{"compound": "ordered Ba0.25Sr0.75S", "space_group": "Cmmm, #65", "system": "P_S defect (next to 1 Ba and 5 Sr), 1 out of 16", "method": "GGA-PBEsol", "remark": "doubtful: two programs disagree under PBEsol", "largest spin moment on one atom [μB]": 0.609}
{"compound": "CaMnSi2O6", "space_group": "C2/c, #15", "method": "r2SCAN+rVV10", "remark": "not the ground state", "largest spin moment on one atom [μB]": 4.358}
{"compound": "GdO2", "space_group": "C2/m", "method": "LDA+U+SOC", "largest spin moment on one atom [μB]": 6.809, "largest orbital moment on one atom, in size [μB]": 0.014}
{"compound": "CsMnBr3(10-10)", "space_group": "P63/mmc, #194", "system": "6.5 Å thick film", "method": "HSE06 hybrid DFT", "remark": "not the ground state", "largest spin moment on one atom [μB]": 4.652}